vacuum-separated HfO2 (201) slab containing 8 cation planes and constructed from the antipolar orthorhombic structure (space group Pbca), bare slab, Miller indices for a 10.0 × 5.2 × 5.0 Å cell
functional: r²SCAN+rVV10
remark: not checked against measurements
interlayer spacing between cation layers 1 and 2 (numbered from the surface, averaged over both faces): 1.679 Å
interlayer spacing between cation layers 2 and 3 (numbered from the surface, averaged over both faces): 1.764 Å
interlayer spacing between cation layers 3 and 4 (numbered from the surface, averaged over both faces): 1.781 Å
interlayer spacing between cation layers 4 and 5 (numbered from the surface, averaged over both faces): 1.750 Å

free-standing (001) slab of tetragonal (P42/nmc) ZrO2 with 6 cation layers, Miller indices referred to a 3.6 × 3.6 × 5.2 Å cell, 2 HCl adsorbed per 26 Å² surface cell on each side
functional: r²SCAN+rVV10
remark: not checked against measurements
interlayer spacing between cation layers 1 and 2 (numbered from the surface, averaged over both faces): 2.569 Å
interlayer spacing between cation layers 2 and 3 (numbered from the surface, averaged over both faces): 2.603 Å
interlayer spacing between cation layers 3 and 4 (numbered from the surface, averaged over both faces): 2.603 Å

free-standing (001) slab of monoclinic (P21/c) Hf0.5Zr0.5O2 with 4 cation layers, ordered in alternate Hf and Zr planes, lattice relaxed in the film plane, areas from the initial cut, zero adsorbate coverage
functional: r²SCAN+rVV10
remark: not checked against measurements; the film left that phase as it relaxed, and what it became depends on the search
interlayer spacing between cation layers 1 and 2 (numbered from the surface, averaged over both faces): 2.426 Å
interlayer spacing between cation layers 2 and 3 (numbered from the surface, averaged over both faces): 2.878 Å